DFT results

1. rhombohedral O3ScV (R-3): HSE (remark: the magnetic order is undecided) magnetic moment 0.00 μB per atom
2. monoclinic Lu2Ru2Sn (C2/c): r²SCAN density 10.86 g/cm³, energy above competing phases 59 meV/atom, cohesive energy 5.42 eV/atom, states at Fermi level 0.26 per eV per atom